Formula, Space group, System, Functional, Remark, Result
"Cl adsorbed on clean RuAl(110), coverage 1.0 nm⁻²", -, A = 1.00 nm² per surface cell, r2SCAN+rVV10, r2SCAN+rVV10's magnetism here may be an artefact, "mean QTAIM (Bader) atomic charge in the starting surface, surface Al subsequently bonded to 1 added Cl 1.72 e; average Bader charge on surface Al atoms with 1 added Cl, after surface modification 1.98 e; average backbond length to Ru before the modification for surface Al bound to 1 of the added Cl (intact backbonds only) 2.574 Å; mean d(Al–Ru) of intact back bonds, post-modification, surface Al with 1 added Cl 2.590 Å"
an isolated pair of neutral F and Pb atoms, -, "lowest electronic state found, head-on collision, by centre-of-mass energy", scalar-relativistic ωB97M-V, not checked against measurements, distance of closest approach at 300 eV 0.745 Å; distance of closest approach at 1000 eV 0.524 Å; distance of closest approach at 3000 eV 0.3551 Å
*CH3Br → *CH3 + *Br over Mo(111), -, -, optB88-vdW//rev-vdW-DF2, the same calculation in rev-vdW-DF2 missed its lab check, activation barrier relative to the adsorbed reactant 0.09 eV; transition-state energy referenced to the vapor-phase reactant -0.65 eV
a-InGaZnO (In:Ga:Zn = 1:3:2), -, "O atom (bonded to 1 In and 2 Ga at 1.86 to 2.19 Å), non-defective cell, melt-quench realization 5", r2SCAN with semicore states, "such values missed their lab check; a learned potential made the glass; the sign means little, as η is near 1", ¹⁷O C_Q 2.50 MHz
interstitial C near the interface of SiO2 on the polar faces of 4H-SiC, -, "6.1 Å into the 4H-SiC from interface 2, the C face, (000-1), of 4H-SiC against SiO2, bonded to 1 C + 2 Si at charge +2, bonded to 4 Si at charge -2", HSE, one site in one model; a lower state of another sort isn't counted; the defect moves or rebonds away from this site; this method missed its lab check, (0/-1) charge transition level above the VBM of 4H-SiC 2.60 eV; thermodynamic charge-transition level ε(0/-1) below the conduction-band minimum of 4H-SiC 0.54 eV; thermodynamic transition level ε(0/-1) relative to the valence band maximum of amorphous SiO2 5.04 eV; CTL (0/-1) depth below the a-SiO2 CBM 2.43 eV; (-1/-2) charge transition level above the VBM of 4H-SiC 2.69 eV; thermodynamic charge-transition level ε(-1/-2) below the conduction-band minimum of 4H-SiC 0.44 eV
α-cristobalite SiO2(101) surface with 4.9 single silanol groups per nm², -, "band of the scissor of NH2 bonded to Hf and N (one mode per cell) at the reacting site after the step O-HfCl3* + N2H4 → O-HfCl2(NHNH2)* + HCl (earlier: HfCl4 binds at O-H and loses Cl as HCl), A_cell = 1.6 nm²", rev-vdW-DF2, such values missed their lab check in r2SCAN+rVV10; the product may have lower forms, harmonic frequency 1583 cm⁻¹
hexagonal vanadium disilicide, P6222, "freestanding 0.65-nm-diameter nanowire oriented along the [2-1-10] direction, 12 atoms/cell, cell formula V4Si8, 300 K, I ∥ wire axis, site-projected within atomic spheres", r²SCAN, "partly reconstructed from the ideal cut; magnetic here, unlike the bulk, perhaps spuriously; functionals differ widely on its moments", relative contribution of under-coordinated atoms to the ballistic conductance 85.0 %
a-In-Ga-Zn-O (In:Ga:Zn = 4:2:3) containing an H_i defect, -, "q = -1, O–H group with O–In = 2.11, 2.24 Å and H···O = 1.86 Å to the next O", r²SCAN, a learned potential made the glass; this method's wavenumbers just missed their lab check, harmonic O–H stretch wavenumber 3394 cm⁻¹; r(O–H) 0.983 Å; q_Bader(H) 0.59 e
an isolated pair of neutral Se and Pb atoms, -, "lowest electronic state found, relative to the separate atoms", scalar-relativistic LDA, "not checked against measurements; lacks spin-orbit coupling, which matters here", pair interaction energy at an interatomic distance of 1.8 Å 1.845 eV; pair interaction energy at an interatomic distance of 2 Å -3.168 eV; pair interaction energy at an interatomic distance of 2.2 Å -5.099 eV
SiO2 layer on the (1-100) surface of GaN, -, Si atom (bonded to 4 O at 1.61 to 1.63 Å; 3.7 Å into the amorphous SiO2 from the interface) in a stack, HSE, one small model of the interface, q_IAO(Si) in the ground state 1.85 e
surface decomposition of AlH(CH3)2Cl* to Al(CH3)2Cl* + H* on the Al termination of Al3Ta(110), -, -, rev-vdW-DF2, -, "d(Al–H) at the transition state for the bond being cleaved 2.83 Å; abs(ν_imag) at the TS, rigid slab 388 cm⁻¹; ZPE correction to E_a,fwd -0.02 eV"
gas-phase ion-pair formation e⁻ + PtMe3 → PtMe2⁺ + CH3⁻ + e⁻, -, -, B2GP-PLYP-D3(BJ)//ωB97X-D3(BJ), not checked against measurements, minimum energy thermochemically required for the reaction at 0 K 9.67 eV
tetragonal tantalum, P42/mnm, Cu_i diffusion, r²SCAN, -, Bader charge on Cu in the most stable configuration -1.24 e; μ(Cu) in the lowest-energy state 0.0 Bohr magnetons; ground-state relaxation volume 14.4 Å³; d_min(Cu-Ta) in the lowest-energy configuration 2.28 Å
AlN(10-10) with all Al on-top sites singly occupied by NH2 and all N on-top sites by H, -, "band of the antisymmetric Mo-O stretch of O bonded to Mo (mixed with the twist of NH2 bonded to Al and Mo; one mode per cell) at the reacting site after the step N-H* + MoO2Cl2 → N-MoO2Cl* + HCl, A_cell = 0.9 nm²", rev-vdW-DF2, the product may have lower forms, average interatomic distance in the bonds that stretch 1.738 Å
V_O near the interface of orthorhombic Hf0.5Zr0.5O2 with its (100) face on amorphous Al2O3, -, "0.7 Å into the amorphous Al2O3 from interface 1, total charge +2, reaction: H in the O vacancy + H on a nearby anion → the vacancy + H2", HSE06 + transition-state theory with a kT/h prefactor, one path at one site in one model; the reactants have a lower arrangement; not checked against measurements, "common logarithm of the forward rate coefficient in s⁻¹, with zero-point correction, at 125 °C 6.8; common logarithm of the forward rate coefficient in s⁻¹, with zero-point correction, at 400 °C 9.6"
silicon, -, "Sc on a lattice site, overall spin moment 1 μB when the defect charge is 0, 0 μB when it is -1", HISS, this method missed its lab check, (0/-1) defect level above the top of the valence band 0.48 eV; (0/-1) defect level below the bottom of the conduction band 0.94 eV